Ga2NbV2, (001) thin film, about 10 Å thick ({110} on the underlying tetragonal axes) by HSE06 hybrid DFT → DOS within ~0.2 eV of EF 0.365 states/eV per atom, degree of spin polarisation around EF 7.94 %, highest spin magnetic moment among all atomic sites 2.209 Bohr magnetons
hexagonal Ni2SbSc (P6_3/mmc, no. 194), (10-10)-oriented surface, 7.2 Å film by HSE06 hybrid DFT → DOS within ~0.2 eV of EF 0.380 states/eV per atom
tetragonal Mo2PdV3 (P4/mmm, no. 123) by r2SCAN meta-GGA → DOS within ~0.2 eV of EF 0.983 states/eV per atom
ThCr2Si2-type As2BaRh2 by DFT (PBEsol) → DOS within ~0.2 eV of EF 0.640 states/eV per atom
monoclinic MoNb8V2 (C2/m, no. 12), (001)-oriented surface, 10.6 Å film by r2SCAN meta-GGA → DOS within ~0.2 eV of EF 1.270 states/eV per atom
Bi2CaF8, (100) thin film, about 8 Å thick (on the ordered crystal's own axes), with Br for the outermost F by r2SCAN meta-GGA → DOS within ~0.2 eV of EF 0.248 states/eV per atom
cubic HgTl (Pm-3m, no. 221), (110)-oriented surface, 10.6 Å film by r2SCAN meta-GGA (remark: doubtful) → DOS within ~0.2 eV of EF 0.491 states/eV per atom
rhombohedral PdPt2Si4 (R-3m, no. 166) by r2SCAN+SOC → DOS within ~0.2 eV of EF 0.300 states/eV per atom
tetragonal NiSiTh (I4_1md, no. 109) by DFT (PBEsol) → DOS within ~0.2 eV of EF 0.906 states/eV per atom
tetragonal Rh2ScSi2 (I4/mmm, no. 139), (100)-oriented surface, 7.9 Å film by HSE03 → DOS within ~0.2 eV of EF 0.377 states/eV per atom
tetragonal InTa3 (P4/mmm, no. 123), (110)-oriented surface, 4.8 Å film by r2SCAN meta-GGA (remark: doubtful) → DOS within ~0.2 eV of EF 1.054 states/eV per atom
Ir2CoZn (R3m), (11-20) surface, 4.0 Å film by r2SCAN meta-GGA → DOS within ~0.2 eV of EF 0.688 states/eV per atom, degree of spin polarisation around EF -29.67 %, highest spin magnetic moment among all atomic sites 2.177 Bohr magnetons